First-principles data

rev-vdW-DF2 predicts that on Rh(111), the step Rh(cyclo-CH2CHCHCHCHCH)(a) → Rh(a) + cyclo-CH2CHCHCHCHCH(a) (remark: DFT didn't follow the whole path) has a Rh-C distance in the transition state (breaking bond) of 2.10 Å, a magnitude of the transition state's imaginary frequency (rigid slab) of 105 cm-1, a net Bader charge on the adsorbate in the transition state of 0.08 e and a zero-point correction to the forward barrier of -0.02 eV.

HSE06-D3(BJ)//r2SCAN+rVV10 predicts that the ligand transfer F* + Al(CH3)3 → CH3* + AlF(CH3)2, which hands CH3 to a top La atom (originally bonded to 9 F) on LaF3(0001) surface (periodic surface cell, 1.33 nm² in area) (remark: r2SCAN+rVV10 missed its lab check on barriers; a higher saddle may lie on the way; a lower path may exist; the ligand ends on another atom) has an overall barrier (largest rise from any state to a later one, desorption included) of 2.44 eV.

r2SCAN meta-GGA gives an In atom (bonded to 6 O; 2.95 Å from the defect) at interstitial H (charge -1; as a hydroxyl; nearest metals Ga at 2.5 Å, Ga at 2.7 Å, In at 2.8 Å, In at 3.0 Å and Ga at 3.2 Å) in amorphous multicomponent oxide with In, Ga and Zn cations in a mole ratio of 2:3:1 (remark: not checked against measurements; a learned potential made the glass; it may ionize in a larger cell; metals trap two of the electrons, and in HSE06 such forms are almost never as stable as charge +1; without the cell's charged background, about 0.2 eV higher per unit of positive charge; with the core hole its sign may differ) an initial-state In 1s binding-energy shift (relative to its element's mean in the defect-free film) of -0.43 eV and an initial-state In 1s binding-energy shift (relative to the same atom without the defect) of -0.17 eV.

rev-vdW-DF2 with HSE06 band edges gives interstitial Pd in beta-Si3N4 (P63/m) (with the pure elements as reservoirs) (remark: a lower state may be missing; not checked against measurements) a formation energy with Fermi level in mid gap of 2.59 eV and a most stable charge with Fermi level in mid gap of 0.00 e.

PBEsol (partly with r2SCAN force constants) + T-matrix and Boltzmann transport predicts that the O_As defect in B3 AlAs (q = +1, O relaxed off-site, no electron–phonon scattering, defect density 1e20 cm⁻³) (remark: the same calculation in r2SCAN missed its lab check on dopants that give free carriers) has a lattice thermal conductivity at 300 K (with only the defect's mass change) of 48.0 W/(m K).

HSE06 + Boltzmann transport with a constant mean free path gives kotulskite (PdTe) (P63/mmc) (r2SCAN structure) (remark: the same calculation in r2SCAN missed its lab check; the mean Hall coefficient's sign depends on the scattering that is assumed) an ordinary weak-field Hall coefficient at 295 K (negative if electron-like) (field along a) of -0.645 ×10⁻¹⁰ m³/C, an ordinary weak-field Hall coefficient at 295 K (negative if electron-like) (field along c) of -3.36 ×10⁻¹⁰ m³/C and an ordinary weak-field Hall coefficient at 295 K (negative if electron-like) (averaged over directions) of -1.55 ×10⁻¹⁰ m³/C.

r2SCAN+rVV10 predicts that the etch step (*Ge)(*Si)SiCl2 + HCl(g) → (*Ge)SiCl3 + *SiH (HCl breaking the Si-Si back bond; once the site has reacted with 1 Cl2; Ge in place of one of the site's Si neighbours) on chlorine-passivated Si(100)-2×1 surface with one chlorine atom on each dimer atom (simulation box with 1.18 nm² in-plane area) (remark: includes the strain of a crowded layer) has a change in the cell's outward dipole (after the step, with any gaseous product gone, from the surface before the step) of 0.00 e Å.

HSE06 + Boltzmann transport with a constant mean free path gives Sr2Cu6P5 (I4/mmm) (r2SCAN structure) (remark: the same calculation in r2SCAN missed its lab check) an apparent carrier density from the size of the mean Hall coefficient at 295 K of 0.367 ×10²² cm⁻³ and a Hall mobility at 295 K per nm of mean free path of 4.93 cm²/(V s).